Calculated properties

| Formula | Space group | Functional | Frequency of the lowest Γ-point optical mode (negative values denote imaginary frequencies) [1/cm] |
|---|---|---|---|
| CaIrAu | Imma | PET-OMat-S (machine-learned potential) | 50.15 |
| Ti8Ni | I4/mmm | MACE-MPA-0 (machine-learned potential) | -80.73 |